1. Tm(SO4)(OH) in No. 14: r²SCAN Tm root mean square displacement (1D RMSD) at 0 K 0.031 Å, H root mean square displacement (1D RMSD) at 0 K 0.136 Å, S root mean square displacement (1D RMSD) at 0 K 0.039 Å, O root mean square displacement (1D RMSD) at 0 K 0.059 Å